Computed values

amorphous InGaZnO4 of low density (5.53 g/cm³), O atom (bonded to 1 Ga and 2 Zn; 2.94 Å from the defect) at interstitial H (charge +1; as a hydroxyl; nearest metals Zn at 2.5 Å, In at 2.6 Å, Zn at 2.6 Å, Ga at 2.7 Å and Zn at 2.9 Å)
functional: HSE06 on r²SCAN geometries
remark: such values missed their lab check; a learned potential made the glass; the structure isn't a minimum in HSE06; includes a lasting rearrangement of the glass
quadrupole coupling C_Q of ¹⁷O: 5.49 MHz